DFT results

* tetragonal vanadium rhenium boride (VRe4B3) (#140), (001) slab: DFT-PBEsol work function 5.20 eV
* rhombohedral Sc2ZrW2ReOs2 (10-11) surface (#166): DFT-r2SCAN work function 3.76 eV
* cubic Fe-Co compound FeCo (100) surface (#227): DFT-r2SCAN work function 3.77 eV
* C15 HfW2 (211) surface: DFT-PBEsol work function 4.12 eV
* ZrTiN2 (P63/mmc), (10-10) surface: DFT-r2SCAN work function 3.37 eV
* CrB-type HfAl (021) surface: DFT-r2SCAN work function 4.48 eV
* trigonal Th2PO2 (10-14) surface (#164): DFT-PBEsol work function 2.64 eV
* monoclinic zirconium ruthenium osmium boride (Zr3Ru2OsB3) (#10), (301) slab: DFT-r2SCAN work function 3.89 eV
* PtGaSi (R-3m), (0001) surface: DFT-r2SCAN work function 4.51 eV
* hexagonal titanium sulfide (Ti4S5) (#194), (0001) slab: r2SCAN+rVV10 work function 5.74 eV
* orthorhombic yttrium cobalt silicide (YCoSi2) (#63), (001) slab, no spin: DFT-r2SCAN work function 4.11 eV
* cubic vanadium nickel germanide (V6NiGe) (#200), (210) slab: DFT-PBEsol work function 4.39 eV
* ε-NiIn (10-10) surface, no spin: DFT-r2SCAN work function 4.20 eV
* hexagonal Hf-Pd compound Hf5Pd3 (21-30) surface (#193): DFT-r2SCAN work function 4.05 eV
* tetragonal Ir-Cu-Ga compound IrCuGa2 (110) surface (#123): DFT-r2SCAN work function 4.77 eV
* cubic La3SiN (210) surface (#221): DFT-r2SCAN work function 2.44 eV
* tetragonal Re3TcGa2Al2Si4 (110) surface (#99): DFT-r2SCAN work function 4.39 eV
* trigonal copper nickel germanide (Cu2NiGe) (#164), (10-11) slab: DFT-r2SCAN work function 4.61 eV
* AuAl (P212121), (100) surface: DFT-r2SCAN work function 4.42 eV
* NiAs-type titanium arsenide (10-12) surface: DFT-r2SCAN work function 4.08 eV
* Cu3Se2 (P-421m), (301) surface: DFT-r2SCAN work function 5.25 eV
* trigonal Ge2Te3 (10-12) surface (#162): r2SCAN+rVV10 work function 4.80 eV
* rhombohedral AcB2C (01-12) surface (#166): DFT-r2SCAN work function 2.60 eV
* tetragonal tantalum nickel boride (TaNiB2) (#141), (110) slab: DFT-r2SCAN work function 4.65 eV